Au2 Hg1 Si1 Te4 in I-42m, tetragonal by DFT (PBEsol) => energy of formation -0.02 eV/atom
Al2B2P3Sb in R3m by DFT (PBEsol) (remark: without LO-TO splitting) => top optical phonon 742 cm-1
Hg3 K6 O1 in C2/m, monoclinic by LDA (VWN) => density of states within about 0.2 eV of the Fermi level 0.528 states/eV per atom
Al6P2AsSb3 in P3m1 by r2SCAN0 => calculated smallest direct gap 1.984 eV